Simulation summary

crystal; symmetry; case; method; remark; result
Al2AsB4N5; Cm; neutral Al vacancy (V_Al) (site 2 of 2), 24-atom supercell, referenced to the pure elements; PBEsol; -; E_form 4.43 eV
(10-11)-oriented O6SnTi2 surface; P-31m; t_film = 12.4 Å; r2SCAN+D3(BJ)-ATM; -; theoretical bandgap energy 2.80 eV
Ni4O8Sr; R-3m; N-for-Ni substitution (N_Ni) (site 1 of 2), 25% N doping; HSE06; -; "net spin magnetic moment per cell 3 Bohr magnetons; largest local magnetic moment (spin contribution) 1.975 Bohr magnetons"
Ag3Au8; -; thin film exposing the (100) face, approximately 13 Å thick, {510} in cubic notation; r2SCAN; -; near-Fermi-level density of states (DOS, window half-width ≈ 0.2 eV) 0.263 states/eV per atom
FeO3Pb; R-3; nanosheet, 2 monolayers; r2SCAN+rVV10; -; "nearest-neighbor distance averaged over all atoms 1.947 Å; thickness excluding van der Waals radii 10.98 Å; mean interlayer distance 6.525 Å"
AuBi2Zr6; P31m; Sc-for-Zr substitution (Sc_Zr) (11-fold site), substitution level 1/18; PBEsol; -; substitutional energy -0.16 eV
CuInPd4; C2/m; Pt-for-Pd substitution (Pt_Pd) (next to 2 Cu, 3 In and 7 Pd), substitution level 1/24; PET-OMat-S (machine-learned potential); -; substitutional energy 0.11 eV
B4P3Sb; Amm2; neutral Sb interstitial, 64-atom cell; HSE06; -; "net spin magnetic moment per cell 0.999 Bohr magnetons; largest local magnetic moment (spin contribution) 0.192 Bohr magnetons"
Mg3TiZn8; P3m1; In-for-Mg substitution (In_Mg) (next to 4 Mg and 12 Zn), substitution level 1/9; r2SCAN; -; substitutional energy 0.44 eV
Al3V4; I4/mmm; -; PBEsol; -; "elastic modulus C33 240.2 GPa; elastic modulus C44 119.2 GPa; ν_VRH 0.237; polycrystalline longitudinal elastic wave velocity vl 7.577 km s⁻¹; transverse sound velocity vt of the polycrystalline aggregate 4.447 km s⁻¹; θD from the mean sound velocity 608.6 K"
Pd3NiCu2; P4/mmm; (110) surface, 4.1 Å film; r2SCAN; doubtful: it includes the strain energy of another functional's geometry; surface formation energy 1.67 J/m^2
Mo2Ta; P4/mmm; -; SevenNet-0 (machine-learned potential); -; lowest ω_opt(Γ) (< 0 if imaginary) 57.40 cm⁻¹
PtSbTe; P2_13; Bi-for-Pt substitution (Bi_Pt), substitution level 1/8; r2SCAN; -; near-Fermi-level density of states (DOS, window half-width ≈ 0.4 eV) 0.422 states/eV per atom
Fe3Ga2Ru; P1; -; HSE06; -; theoretical bandgap energy 0.00 eV
Hf4FeCu3; Pmmm; Cd substituting for Cu (next to 4 Cu, 2 Fe and 8 Hf), 1 in 12; rev-vdW-DF2; doubtful: the cells may differ in a second way, such as a distortion that only some of them made, so their differences needn't come from the stated change; near-Fermi-level density of states (DOS, window half-width ≈ 0.4 eV) 0.778 states/eV per atom
BeCdSn2As4; I-4; (100) surface, 14.5 Å film; HSE06; -; theoretical bandgap energy 1.35 eV
ScTeSe4; C2/m; -; rVV10; -; mean atomic volume 26.9 Å^3/atom
TaTi2WMo2; P4/mmm; -; LDA; -; theoretical bandgap energy 0.00 eV
LaNa2SSbTe3; Pm; -; r2SCAN; doubtful; CBM effective mass 0.28 m_0
L12 FePd3; -; -; LDA; -; mean atomic volume 13.6 Å^3/atom
(100)-oriented AsBaCdF surface; P4/nmm; t_film = 13.1 Å; PBEsol; -; theoretical direct band gap 0.961 eV
Si3Y5; P6_3/mcm; Ca-for-Y substitution (Ca_Y) (15-fold site), 5% Ca doping; HSE06; -; near-Fermi-level density of states (DOS, window half-width ≈ 0.4 eV) 0.422 states/eV per atom
Ta3Mo2; I4/mmm; (110) surface, 6.8 Å film; PBEsol; -; E_vac − EF 4.73 eV
β-Al2TiO5; Cmcm; Ru substituting for Ti, 25% Ru; HSE06; -; "cell parameter a 3.611 Å; unit cell dimension b 9.359 Å; c 9.630 Å; average of the 6 shortest interatomic distances from the doping site 1.979 Å; volumetric strain based on volume per atom 0.689 %"